{"formula": "V_O near the a-Al2O3/bixbyite-In2O3(001) interface", "case": "5.1 Å into the amorphous Al2O3 from interface 2, total charge +1, reaction: H in the O vacancy → the vacancy + H on a nearby anion", "xc": "r²SCAN", "remark": "one path at one site in one model; an end point may not be fully relaxed; the end is hardly a minimum; the products have a lower arrangement; not checked against measurements", "reverse barrier [eV]": 0.02, "reaction energy (final less initial state) [eV]": 2.62}
{"formula": "a regular Ga-O bond near the interface of amorphous Al2O3 on amorphous InGa3Zn2O8", "case": "0.9 Å into the amorphous InGa3Zn2O8 from interface 2, total charge 0, reaction: Ga-O + H2O → Ga-OH + H-O", "xc": "r²SCAN", "remark": "one path at one site in one model; not checked against measurements", "reverse barrier [eV]": 0.81}
{"formula": "α-cristobalite SiO2(101) with single silanols (one OH per surface Si) at 4.9 per nm²", "case": "reaction O-AlMe2* → O-Al(CH2)* + CH4 (hydrogen transfer between ligands; following O-H* + AlMe3 → O-AlMe2* + CH4; the grafted Al is bonded to one O and one OH of the surface), 1.63 nm² slab cell", "xc": "RPBE//r2SCAN+rVV10", "remark": "not checked against measurements; a lower path may exist; other bonds change too", "reverse barrier (from the adsorbed products) [eV]": 4.00}
{"formula": "(0001) surface of β-Si3N4 with 6.0 NH2 nm⁻² and 6.0 NH nm⁻²", "case": "etch step (*N)2(*NH)SiF + CH2F2(g) → (*N)2SiF2 + *NH(CH2F) (CH2F2 breaking the Si-N back bond (to *NH)), lateral cell area of 1.50 nm²", "xc": "ωB97M-V//r2SCAN+rVV10", "remark": "r2SCAN+rVV10 missed its lab check on barriers; other bonds change too", "reverse barrier [eV]": 1.98}
{"formula": "bare rutile SnO2(110)", "case": "reaction SiMe3(NMe2) → SiMe3* + NMe2* (dissociative adsorption), 1.29 nm² slab cell", "xc": "HSE06-D3(BJ)//r2SCAN+rVV10", "remark": "r2SCAN+rVV10 missed its lab check on barriers; a spin crossing wasn't calculated; charge probably enters the slab's conduction band, so it's sensitive to the k-mesh and method; its electronic state is in doubt; sensitive to the slab's thickness; the path was followed in a higher electronic state", "reverse barrier [eV]": 1.62}
{"formula": "a Si dangling bond (backed by three N) near the interface of Si3N4 on the polar faces of GaN", "case": "5.1 Å into the amorphous Si3N4 from interface 2, the N face, (000-1), of GaN against Si3N4, total charge 0, reaction: Si• + HF → Si-F + H", "xc": "HSE", "remark": "one path at one site in one model; a higher saddle may be missing; more than one step, with one saddle converged; not checked against measurements", "reverse barrier [eV]": 0.60}
{"formula": "NH2/H-terminated GaN(10-10) (one NH2 per surface Ga, one H per surface N)", "case": "etch step *NH + HCl(g) → Cl (on 1 Ga) + *NH-H (HCl splitting its H-Cl bond), periodic slab with a lateral area of 0.99 nm²", "xc": "RPBE//r2SCAN+rVV10", "remark": "not checked against measurements; a barrierless path may exist; a higher saddle may lie on the way; the saddle covers only a later part of the step; the saddle covers only part of the step", "reverse barrier [eV]": 0.20}
{"formula": "a Si dangling bond (backed by two Si and one O) near the interface of HfSiO4 on Si(001)", "case": "0.6 Å into the Si from interface 2, the lower (001) face of Si against HfSiO4, total charge 0, reaction: Si-H → bare Si + H in a nearby bond", "xc": "HISS", "remark": "one path at one site in one model; the products have a lower arrangement; the same calculation in HSE06 missed its lab check", "reverse barrier [eV]": 0.61, "reaction energy (final less initial state) [eV]": 2.40}
{"formula": "bare monoclinic WO3(001)", "case": "reaction SiMe3(NMe2) → SiMe3* + NMe2* (dissociative adsorption), 1.08 nm² cell", "xc": "HSE06-D3(BJ)//r2SCAN+rVV10", "remark": "r2SCAN+rVV10 missed its lab check on barriers; a structure isn't fully relaxed; the path was followed in a higher electronic state", "reverse barrier [eV]": 1.60}
{"formula": "near-interface N dangling bond with two Si back bonds for Si3N4 on polar-oriented Al0.25Ga0.75N", "case": "5.5 Å into the amorphous Si3N4 from interface 1, the metal face, (0001), of Al0.25Ga0.75N against Si3N4, total charge 0, reaction: N• + H2 → N-H + H", "xc": "RPBE", "remark": "one path at one site in one model; the released atom ends up bonded, not free; not checked against measurements", "reverse barrier [eV]": 1.03}
{"formula": "Ge DB with Ge_2O backbonding near the SiO2/Ge(001) interface", "case": "0.6 Å into the Ge from interface 1, total charge 0, reaction: Ge• + H2O → Ge-OH + H", "xc": "r²SCAN", "remark": "one path at one site in one model; the bonds that change differ from those named; the released atom ends up bonded, not free; not checked against measurements", "reverse barrier [eV]": 0.26}
{"formula": "otherwise clean Ge(001)-2×1", "case": "reaction SiH2* → SiH* + H* (decomposition of an adsorbed fragment; the group's H moves to a surface Ge atom that is bonded to its site) bridging neighbouring atoms of two dimers in one row (Ge and Sn), 2.56 nm² cell", "xc": "r2SCAN+rVV10", "remark": "this method missed its lab check on barriers; other bonds change too; the surface rearranged as it relaxed", "reverse barrier [eV]": 0.22}
{"formula": "regular Si-N bond near the interface of Si3N4 on Si(001)", "case": "0.5 Å into the Si from interface 1, total charge 0, reaction: Si-N + H2O → Si-OH + H-N", "xc": "HSE", "remark": "one path at one site in one model; not checked against measurements", "reverse barrier [eV]": 0.67}
{"formula": "adsorbate-free MgO(100)", "case": "etch step COF2(g) → COF (on 1 Mg and 1 O) + F (on 2 Mg) (COF2 breaking its C-F bond), periodic slab with a lateral area of 1.41 nm²", "xc": "HSE06-D3(BJ)//r2SCAN+rVV10", "remark": "not checked against measurements; a lower path may exist; the path starts from an adduct; the product is barely a minimum; the saddle covers only a later part of the step; the saddle covers only part of the step; the saddle may be that of another motion", "reverse barrier [eV]": 0.01}
{"formula": "V_N near the Al2O3/GaN(0001) interface", "case": "6.2 Å into the GaN from interface 2, the N face, (000-1), of GaN against Al2O3, total charge +2, reaction: H in the N vacancy → the vacancy + H on a nearby anion", "xc": "HSE", "remark": "one path at one site in one model; the products have a lower arrangement; not checked against measurements", "reverse barrier [eV]": 0.99, "reaction energy (final less initial state) [eV]": 1.30}
{"formula": "unsaturated bond on a Si atom bonded to three other Si atoms, close to the interface of HfO2 on Si(001)", "case": "0.6 Å into the Si from interface 1, the upper (001) face of Si against HfO2, total charge 0, reaction: among the atoms of Si• + HF, a step that breaks Si-Si, Hf-F and O-H and forms Si-F, Si-H and O-Hf", "xc": "r2SCAN+rVV10", "remark": "one path at one site in one model; a more direct path may be much lower; an end point may not be fully relaxed; more than one step, with one saddle converged; the path dips below its end; not checked against measurements", "reverse barrier [eV]": 1.51}
{"formula": "Si2N2O on (001) silicon", "case": "Si dangling bond (backed by three Si, a centre of the Pb family) near the interface, 0.8 Å into the Si from interface 1, total charge 0, reaction: Si-H → H in one of that atom's back bonds", "xc": "HISS", "remark": "one path at one site in one model; the products have a lower arrangement; the same calculation in HSE06 missed its lab check", "reverse barrier [eV]": 0.09, "reaction energy (final less initial state) [eV]": 1.81}
{"formula": "Si DB with three C nearest neighbours near the interface of SiO2/4H-SiC, polar faces", "case": "0.8 Å into the 4H-SiC from interface 1, the Si face, (0001), of 4H-SiC against SiO2, total charge 0, reaction: Si-Cl + H2O → Si-OH + HCl", "xc": "r2SCAN+rVV10", "remark": "one path at one site in one model; an end point may not be fully relaxed; the path dips below its end; not checked against measurements", "reverse barrier [eV]": 1.77, "reaction energy (final less initial state) [eV]": -0.28}
{"formula": "V_O near the interfaces of a Hf0.5Zr0.5O2/SiO2 bilayer on Si(001)", "case": "0.1 Å into the amorphous Hf0.5Zr0.5O2 from interface 2, the first interface of SiO2 with Hf0.5Zr0.5O2, total charge +1, reaction: H in the O vacancy → the vacancy + H on a nearby anion", "xc": "r²SCAN", "remark": "one path at one site in one model; the products have a lower arrangement; not checked against measurements", "reverse barrier [eV]": 0.47, "reaction energy (final less initial state) [eV]": 1.40}
{"formula": "Cl-covered Si0.5Ge0.5(100) surface (2×1, 1 Cl on each dimer atom)", "case": "etch step (*Ge)SiCl3 + *Ge-Cl → *Ge-*Ge + SiCl4(g), where the two that stay were already bonded before the step (SiCl4 leaving, with a neighbour's Cl; once the site has reacted with 2 HCl), four-coordinate Si site, Si-Cl = 2.03/2.03/2.04 Å and Si-Ge = 2.43 Å in the initial state, 2.43 Å bond dissociates, 1.22 nm² periodic cell", "xc": "r2SCAN+rVV10", "remark": "this method missed its lab check on barriers; includes the strain of a crowded layer; may include the relief of strain in an etched pit; one random arrangement of the alloy", "reverse barrier (from the adsorbed products) [eV]": 0.92}
{"formula": "O vacancy near the amorphous HfO2/amorphous In2O3 interface", "case": "0.6 Å into the amorphous In2O3 from interface 1, total charge +1, reaction: H in the O vacancy → the vacancy + H on a nearby anion", "xc": "r²SCAN", "remark": "one path at one site in one model; the products have a lower arrangement; not checked against measurements", "reverse barrier [eV]": 1.17, "reaction energy (final less initial state) [eV]": -0.05}
{"formula": "fluorinated α-Al2O3(0001), with 15.3 F per nm²", "case": "ligand transfer F* + Ga(CH3)3 → CH3* + GaF(CH3)2, which hands CH3 to a top Al atom (originally bonded to 3 O and 3 F), 1.37 nm² cell", "xc": "RPBE//r2SCAN+rVV10", "remark": "r2SCAN+rVV10 missed its lab check on barriers; other bonds change too", "reverse barrier (from the adsorbed products) [eV]": 0.77, "overall barrier (largest rise from any state to a later one, desorption included) [eV]": 2.16}
{"formula": "an As dangling bond (backed by three Ga) near the interface of HfO2 on GaAs(110)", "case": "1.3 Å into the GaAs from interface 1, the upper (110) face of GaAs against HfO2, total charge 0, reaction: As• + H2 → As-H + H", "xc": "r2SCAN+rVV10", "remark": "one path at one site in one model; the released atom ends up bonded, not free; an end point may not be fully relaxed; not checked against measurements", "reverse barrier [eV]": 0.01}
{"formula": "otherwise H-covered Si(001)-2×1, with one P atom just under the site", "case": "reaction Cl* + H* → HCl(g) (recombinative desorption) at neighbouring atoms of two dimers in one row (Si-Cl and Si-H), 2.36 nm² cell", "xc": "HSE06-D3(BJ)//r2SCAN+rVV10", "remark": "r2SCAN+rVV10 missed its lab check on barriers", "reverse barrier (from the adsorbed products) [eV]": 0.06}
{"formula": "a regular O atom near the interface of amorphous HfO2 on amorphous In3GaZn2O8", "case": "1.6 Å into the amorphous In3GaZn2O8 from interface 2, total charge +1, reaction: O-H → H on another O, sought towards the channel's middle", "xc": "HSE", "remark": "one path at one site in one model; a doubtful saddle; no saddle lies above both ends; the products have a lower arrangement; not checked against measurements", "reverse barrier [eV]": 0.00}
{"formula": "N_2O≡Si dangling bond near the Si(001)/Si4O5N2 interface", "case": "1.9 Å into the amorphous Si4O5N2 from interface 1, total charge 0, reaction: Si-H + NH3 → Si-NH2 + H2", "xc": "r²SCAN", "remark": "one path at one site in one model; a route with other bond changes is lower; an end point may not be fully relaxed; more than one step, with one saddle converged; not checked against measurements", "reverse barrier [eV]": 2.55}
{"formula": "Si(110) surface with each topmost Si atom bonded to one H atom", "case": "etch step (*Si)SiF3 + H2O(g) → *SiH + SiF3(OH)(g) (H2O breaking the last Si-Si back bond; once the site has reacted with 2 HF), periodic slab with a lateral area of 1.25 nm²", "xc": "rev-vdW-DF2//r2SCAN+rVV10", "remark": "r2SCAN+rVV10 missed its lab check on barriers; may include the relief of strain in an etched pit", "reverse barrier (from the adsorbed products) [eV]": 3.35}
{"formula": "interface-adjacent O vacancy for o-Hf0.5Zr0.5O2(100) on a-SiO2", "case": "1.8 Å into the amorphous SiO2 from interface 1, total charge 0, reaction: Si-Si + a free H atom → Si• + H-Si, or a bridge of H", "xc": "RPBE", "remark": "one path at one site in one model; an end point may not be fully relaxed; may include a change elsewhere in the stack; more than one step, with one saddle converged; the path dips below its end; not checked against measurements", "reverse barrier [eV]": 0.19}
{"formula": "clean Si(001)-(2×1) surface", "case": "reaction BH3(g) → BH2* + H* (dissociative adsorption; BH2 goes to the As atom and H to the Si atom) at the two atoms of one dimer (bare Si and bare As), 2.36 nm² slab cell", "xc": "rev-vdW-DF2//r2SCAN+rVV10", "remark": "r2SCAN+rVV10 missed its lab check on barriers; a barrierless path may exist; a higher saddle may lie on the way; other bonds change too; the saddle may be that of another motion", "reverse barrier [eV]": 0.66}
{"formula": "an O dangling bond (backed by one Si) near the interface of SiO2 on Si(001) (model 2)", "case": "3.4 Å into the amorphous SiO2 from interface 2, total charge 0, reaction: O-H → bare O + H in a nearby bond", "xc": "HISS", "remark": "one path at one site in one model; an end point may not be fully relaxed; the path dips below its end; not checked against measurements", "reverse barrier [eV]": 0.51, "reaction energy (final less initial state) [eV]": 3.39}
{"formula": "unsaturated bond on a Ga atom bonded to three N atoms, close to the interface of SiO2 on the polar faces of GaN", "case": "0.7 Å into the GaN from interface 1, the Ga face, (0001), of GaN against SiO2, total charge 0, reaction: Ga• + H2O → Ga-OH + H", "xc": "r²SCAN", "remark": "one path at one site in one model; the released atom ends up bonded, not free; the end is hardly a minimum; more than one step, with one saddle converged; the end differs between HSE06 and r2SCAN; not checked against measurements", "reverse barrier [eV]": 0.03}
{"formula": "a-HfO2 surface, OH coverage 6.7 nm⁻²", "case": "reaction O-H* + ZrCp(NMe2)3 → O-Zr(C5H5)(NMe2)2* + HNMe2 (first ligand exchange), 1.19 nm² slab cell", "xc": "r2SCAN+rVV10", "remark": "this method missed its lab check on barriers; a barrierless path may exist; one patch of a glass that a learned potential made; other bonds change too", "reverse barrier (from the adsorbed products) [eV]": 0.58, "overall barrier (largest rise from any state to a later one, desorption included) [eV]": 0.63}